Mg4CdTe5 (space group I-4); r2SCAN with independent particles and G0W0's gap, where absorption reaches 1 per μm; absorption onset (α = 1 μm⁻¹) 3.65 eV
LuZn3As3 (space group P63/mmc), gap: HSE06, wavelength: 589, thickness: 500; r2SCAN with independent particles and HSE06's gap, where absorption reaches 1 per μm (remark: by direct transitions alone, 1.03 eV above the indirect gap); absorption onset (α = 1 μm⁻¹) 1.85 eV
MgBeSe$_{2}$ (space group Pna2$_{1}$); r2SCAN with independent particles and HSE06's gap, where absorption reaches 1 per μm; absorption onset (α = 1 μm⁻¹) 4.20 eV
calcite-type vanadium borate; r2SCAN+U with independent particles and r2SCAN+U's gap, where absorption reaches 1 per μm (remark: by direct transitions alone, 0.54 eV above the indirect gap); absorption onset (α = 1 μm⁻¹) 1.67 eV
Ba$_{2}$Cr$_{2}$Ti$_{4}$O$_{13}$ (space group C2/m); r2SCAN+U with independent particles and r2SCAN+U's gap, where absorption reaches 1 per μm (remark: 0.34 eV above the gap); absorption onset (α = 1 μm⁻¹) 2.79 eV
SrPrCuGaO$_{5}$ (space group Cc); r2SCAN with independent particles and HSE06's gap, where absorption reaches 1 per μm (remark: by direct transitions alone, 0.72 eV above the indirect gap); absorption onset (α = 1 μm⁻¹) 3.79 eV
ZrVO$_{4}$ (space group P2/c); r2SCAN with independent particles and HSE06's gap, where absorption reaches 1 per μm (remark: by direct transitions alone, 0.10 eV above the indirect gap); absorption onset (α = 1 μm⁻¹) 3.02 eV
Mg$_{3}$MoO$_{6}$ (space group R3); an independent-particle absorption spectrum (r2SCAN, shifted to HSE06's gap) (remark: by direct transitions alone, 0.17 eV above the indirect gap); absorption onset (α = 1 μm⁻¹) 4.02 eV